Computed values

clean Si(001)-2×1, reaction SiH4(g) → SiH3* + H* (dissociative adsorption) at facing atoms of two dimer rows (bare Si and bare Si), 2.36 nm² cell
functional: HSE06-D3(BJ)//r2SCAN+rVV10
remark: r2SCAN+rVV10 missed its lab check on barriers; a state with two lone dangling bonds may have a lower, spin-polarized form
Ea from the adsorbed state: 0.01 eV
apparent barrier referenced to separated reactants: -0.55 eV
ΔE‡_rev: 1.51 eV
overall barrier height, largest energy difference between any state and a later, higher one: 0.01 eV